compound  symmetry  functional  calculated minimum direct band gap [eV]
Cd2P2Se6  R-3  HSE06  2.42